With transition-state theory with Eckart tunneling on PW6B95-D3(BJ)//ωB97X-D3(BJ), we obtain for the protolysis of Al(CH<sub>3</sub>CH(CH<sub>3</sub>)O)(CH<sub>3</sub>)(NH<sub>2</sub>) by NH<sub>3</sub> in the gas phase, giving Al(CH<sub>3</sub>CH(CH<sub>3</sub>)O)(NH<sub>2</sub>)<sub>2</sub> and CH<sub>4</sub> (remark: the same calculation in ωB97M-V missed its lab check on rates) a log10(k<sub>∞</sub>/cm³ molecule⁻¹ s⁻¹) at 100 °C of -18.8, a log10(k<sub>∞</sub>/cm³ molecule⁻¹ s⁻¹) at 200 °C of -17.8, a log10(k<sub>∞</sub>/cm³ molecule⁻¹ s⁻¹) at 300 °C of -17.0 and a log10(k<sub>∞</sub>/cm³ molecule⁻¹ s⁻¹) at 400 °C of -16.4.
With transition-state theory with Eckart tunneling on ωB97M-V//ωB97X-D3(BJ), we obtain for the gas-phase ligand exchange In(CH3)3 + Si(CH3)3(N(CH3)2) → In(N(CH3)2)(CH3)2 + Si(CH3)4 (remark: not checked against measurements) a log10(k<sub>∞</sub>/cm³ molecule⁻¹ s⁻¹) at 100 °C of -35.2, a log10(k<sub>∞</sub>/cm³ molecule⁻¹ s⁻¹) at 200 °C of -31.6, a log10(k<sub>∞</sub>/cm³ molecule⁻¹ s⁻¹) at 300 °C of -29.1 and a log10(k<sub>∞</sub>/cm³ molecule⁻¹ s⁻¹) at 400 °C of -27.4.